RPBE run on Os2NbGa (Fm-3m), (110) surface, slab: large finished: adsorption energy of atomic fluorine at the GGA-RPBE level = -1.18 eV